Simulation summary

## the reaction CH3CHCHCH2* → CH2CHCHCH2* + H* on Mo(110)
rev-vdW-DF2 results
remark: this method missed its lab check
forward activation barrier from the adsorbed reactant: 0.32 eV

## Y-for-Hf substitution at the (010)-plane 180° ferroelectric domain wall in o-phase (Pca2_1) HfO2, with the tetragonal pattern kept and the polar layers in register, at -1% biaxial strain across the polar axis, charge -1, defect at (0, 0, 0) of the non-polar parent's cell, one defect per 53 Å² of wall
r2SCAN+rVV10 results
remark: not checked against measurements; the wall is held partway through a step, so it depends on the defects' spacing; uncorrected for its images' field, which can attract the wall
defect–domain-wall binding energy (positive = attractive): 0.076 eV

## gaseous GaHMe2, name: hydridodimethylgallium
CCSD(T)//ωB97X-D3(BJ) results
first vertical ionization energy: 9.96 eV

## 1.56 at.% In-substituted Ge (Fd-3m, impurity density 6.8×10²⁰ cm⁻³), periodic dopants in charge state q = 0, undoped lattice parameters from r2SCAN, w/o SOC, CB edge taken as Ec(L)
r2SCAN results
remark: not checked against measurements
impurity scattering potential for holes (rms matrix element times cell volume) at q = 0.55 Å⁻¹ and 0.38 eV from the valence band edge: 93 eV Å³

## Si(111) capped by a monolayer of F, one on each topmost Si, etch step (*Si)2SiF2 + H(g) → (*Si)SiHF2 + *Si• (H• breaking the Si-Si back bond; once the site has reacted with 1 F2), surface unit cell of 1.15 nm²
rev-vdW-DF2//r2SCAN+rVV10 results
remark: not checked against measurements; an adsorbed atom starts beneath the surface
ΔE from the separated reactants to the product: -1.61 eV

## decomposition of adsorbed Ru(CH2CHCH2)2 to adsorbed Ru(CH2CHCH2) and adsorbed CH2CHCH2 on the Ru(0001) surface
harmonic transition-state theory on rev-vdW-DF2 results
remark: this method missed its lab check on barriers; the barrier may be far too high, as the path may not begin at the reactant's lowest pose
log10 of the forward rate constant in s⁻¹ at 200 °C: 6.5
log10 of the forward rate constant in s⁻¹ at 300 °C: 7.7
log10 of the forward rate constant in s⁻¹ at 400 °C: 8.5
log10 of the site-normalized backward rate constant in s⁻¹ at unit coverages, 300 °C: 5.7

## amorphous InGaZnO_x (In/Ga/Zn molar ratio 1/3/6), Zn atom (neighbours O at 1.88, 1.90 and 2.08 Å; H at 1.76 Å; nearest metal Zn at 2.69 Å; 1.76 Å from the defect) at an O vacancy holding two H (charge +1; as two H on metals; the missing O was bonded to 4 Zn; nearest metals Zn at 1.8 Å, Zn at 2.1 Å, Zn at 2.5 Å, Zn at 2.8 Å and Ga at 3.4 Å)
r2SCAN results
remark: a learned potential made the glass; the structure isn't a minimum in HSE06; this form is never the stable one in HSE06
Ns↑ − Ns↓ in the atom's PAW sphere: -0.005 electrons
p contribution to the atom's net spin in its projector augmented-wave (PAW) sphere: 0.006 electrons
d-projected spin population within the atomic PAW sphere: 0.033 electrons

## the aqueous reaction H3PO4 + Ta(O)(OH)2(NHTa(O)(OH)2) → Ta(O)(OH)2(OP(O)(OH)2) + Ta(O)(OH)2(NH2), undissociated molecules at 1 mol/L in pure water, no explicit solvent
DLPNO-CCSD(T)/CBS//B3LYP-D4 plus ωB97M-V/SMD solvation results
remark: checked against only a few measurements
ΔG at 25 °C: -60.8 kJ mol⁻¹

## interstitial H near the interface of nitrided SiO2 on the polar faces of 4H-SiC, 3.5 Å into the amorphous SiO2 from interface 1, the Si face, (0001), of 4H-SiC against nitrided SiO2, bonded to 1 C at charge +1, bonded to 1 Si at charge -1
HSE06 results
remark: one site in one model; one charge is only metastable; its depth differs with its charge; this method missed its lab check; includes rebonding
1D configuration coordinate offset ΔQ, charge states +1/0: 4.9 amu^½ Å

## the Σ31 (7-32)[11-2] symmetric tilt grain boundary in bcc W
PBEsol results
remark: the same calculation in r2SCAN missed its lab check
GB energy: 2.583 J/m2

## the aqueous oxidation of the Si-Ge bond of Si(GeH3)(OH)2-GeH3 (a cluster model of SiGe) by HOCl, 3 further explicit waters, etchant at 1 mol/L, multistep oxidation
ωB97M-V/SMD//B3LYP-D4 results
remark: this method missed its lab check
Gibbs energy change ΔG for forming the prereaction complex from the separated reactants at 25 °C: 20.9 kJ mol⁻¹
ΔG of the adduct intermediate with respect to the separate reactants at 25 °C: 70.8 kJ mol⁻¹
Gibbs energy of the second transition state relative to the separated reactants (Ge-O forms, Si-Ge breaks and O-Cl breaks, 25 °C): 86.2 kJ/mol
Gibbs energy ΔG of the post-reactive complex relative to the reactants at infinite separation (25 °C): -392.3 kJ mol⁻¹

## SiN:H (Si-rich, amorphous, H content 13 at.%, model Si52N56H16), reaction Si-Si + HF → Si-F + H-Si of one molecule with one Si-Si bond, at one 2.44 Å bond picked for a low product, with the attacked Si bonded to 3 N and 1 Si, and the leaving Si to 3 N and 1 Si at angles of 90°, 114° and 119° to the bond
PBE0-D3(BJ) on r2SCAN+rVV10 geometries results
remark: not checked against measurements; the glass is a bond-switching model
energy of the unreacted molecule adjacent to the bond vs. the isolated molecule and guest-free glass: 0.89 eV

## dried amorphous SiO2 substrate with exposed, strained silicon sites and 1.4 × 10¹⁴ free OH groups per cm², surface O atom (bonded to H and Si; donating an H bond to O; 0.8 Å below the adsorbate-free surface's top heavy atom) beside reacted MeSO3H (split into CH3O3S (on Si) and H (on O)), coverage 0.69 × 10¹⁴ cm⁻²
PBEsol ΔSCF on r2SCAN+rVV10 geometries results
remark: its lab check passed, but had no case like this; one small patch, and a learned potential made the glass; the surface is metastable, as it has a lower form; other products may be lower
binding energy Eb of the oxygen 1s level with respect to the vacuum level of the surface without adsorbates (calibrated to one measured line): 538.10 eV
O 1s relative binding energy (substrate line set to zero): -0.08 eV

## gas-phase SiI homolysis to Si and I
B2GP-PLYP-D3(BJ)//ωB97X-D3(BJ) results
remark: not checked against measurements
bond dissociation energy D_0: 3.02 eV

## h-BN monolayer, free-standing, with a 21.8° tilt grain boundary of 5- and 7-membered rings with like-atom N-N bonds, and one Pd atom
HSE06+rVV10 on r2SCAN+rVV10 geometries results
remark: not checked against measurements
penetration barrier from above, relative to the landing site: 3.94 eV
activation energy for passing through the sheet from below, starting from the landing site: 3.93 eV

## α-AlF3, Zn_{i} center
r2SCAN with HSE06 band edges results
remark: a lower state may be missing; the host's gap may be too narrow
(+/0) donor level above the valence band: 7.29 eV
donor ionization energy (+/0): 3.22 eV